At the rev-vdW-DF2 level, adsorbed cyclo-C(CH2CH3)CH2CH2CH2CHCH on the (10-15) surface of ruthenium shows a shortest C–Ru bond length between adsorbate and surface of 2.13 angstrom and a max. C-C bond length (adsorbate) of 1.53 angstrom.